First-principles data

LiY2AuO2Te2 (#115), ε_[100] = +0.8%, uniaxial
functional: GW (G₀W₀@HSE06)
theoretical energy gap: 1.66 eV

GeBrI (#12)
functional: HSE06 hybrid DFT
theoretical energy gap: 2.73 eV

beryllium peroxide (#205)
functional: HSE06 hybrid DFT
theoretical energy gap: 6.77 eV

cesium strontium trifluoride (#167)
functional: DD-r²SCANH+SOC
theoretical energy gap: 11.78 eV